{"compound": "Sr2FeAl3O8", "space_group": "P21", "method": "r²SCAN+U", "cell volume per atom [Å3/atom]": 14}
{"compound": "SnSbTe3", "space_group": "R-3", "method": "r²SCAN+rVV10", "cell volume per atom [Å3/atom]": 35}